r2SCAN meta-GGA predicts that the (001) surface of BaMg2Si2 (I4/mmm) (ending in half a plane of Ba over Si) has a vertical relaxation of surface barium (negative towards the centre of the slab) of 0.02 Å.
r2SCAN meta-GGA predicts that the (110) surface plane of N8 Nb1 Ti7 (No. 225) (outermost layer half a layer of Ti<sub>4</sub>N<sub>4</sub>, subsurface Ti<sub>3</sub>NbN<sub>4</sub>) has a vertical relaxation of surface nitrogen (negative towards the centre of the slab) of -0.12 Å and a vertical relaxation of surface titanium (negative towards the centre of the slab) of -0.25 Å.
r2SCAN meta-GGA gives the (110) surface plane of Ni1 Pt8 (No. 139) (outermost layer 3 Pt, subsurface NiPt<sub>2</sub>) a vertical relaxation of surface platinum (negative towards the centre of the slab) of -0.06 Å.
r2SCAN meta-GGA predicts that the (100) surface of HfNiGe (Pnma) (ending in Hf over Ni) has a vertical relaxation of surface hafnium (negative towards the centre of the slab) of -0.30 Å.
r2SCAN+rVV10 gives the (120) surface plane of Ba(OH)<sub>2</sub>·H<sub>2</sub>O (No. 26) (outermost layer H, subsurface H and Ba) a vertical relaxation of surface hydrogen (negative towards the centre of the slab) of 0.12 Å.
r2SCAN meta-GGA gives the (011) surface plane of Cu1 La1 S2 (No. 14) (outermost layer Cu, subsurface S) a vertical relaxation of surface copper (negative towards the centre of the slab) of -0.63 Å.
r2SCAN+U predicts that the (110) surface plane of Ca1 Fe5 O7 (No. 63) (outermost layer half a layer of O, subsurface half a layer of Fe, half a layer of O and 2 O) has a vertical relaxation of surface oxygen (negative towards the centre of the slab) of -0.47 Å.
r2SCAN+rVV10 predicts that the (130) surface plane of Al2 Se1 Te2 (No. 44) (outermost layer Al, subsurface Te) has a vertical relaxation of surface aluminum (negative towards the centre of the slab) of -2.06 Å.